compound  space group  method  result
At2AuK5O2  #55  r²SCAN+rVV10  EFG Vzz (Au) -53.5 ×10²¹ V/m²; asymmetry parameter of the electric field gradient at Au 0.12; abs(CQ) for Au 708 MHz; highest NQR transition frequency for Au 355 MHz
Y2Ni2Pt  Immm  r2SCAN meta-GGA  EFG Vzz (Pt) 19.8 ×10²¹ V/m²; asymmetry parameter of the electric field gradient at Pt 0.86
In2Ir3La5  #199  r2SCAN meta-GGA  EFG Vzz (Ir) 34.0 ×10²¹ V/m²; asymmetry parameter of the electric field gradient at Ir 0.93; abs(CQ) for Ir 671 MHz; highest NQR transition frequency for Ir 381 MHz
AgIrLa2Mg4  #38  r2SCAN meta-GGA  EFG Vzz (Ir) 30.4 ×10²¹ V/m²; asymmetry parameter of the electric field gradient at Ir 0.72; abs(CQ) for Ir 600 MHz; highest NQR transition frequency for Ir 325 MHz
AuSSc2  #63  r2SCAN meta-GGA  EFG Vzz (Au) -30.7 ×10²¹ V/m²; asymmetry parameter of the electric field gradient at Au 0.42; abs(CQ) for Au 406 MHz; highest NQR transition frequency for Au 209 MHz
CoNiPdPt  #119  r2SCAN meta-GGA  EFG Vzz (Pt) 5.74 ×10²¹ V/m²; asymmetry parameter of the electric field gradient at Pt 0.00
AuPoSb  #15  r²SCAN+rVV10  EFG Vzz (Au) 22.0 ×10²¹ V/m²; asymmetry parameter of the electric field gradient at Au 0.62; abs(CQ) for Au 291 MHz; highest NQR transition frequency for Au 154 MHz
ordered BaPt3Ga0.5Al0.5  #166  r2SCAN meta-GGA  EFG Vzz (Pt) 27.8 ×10²¹ V/m²; asymmetry parameter of the electric field gradient at Pt 0.77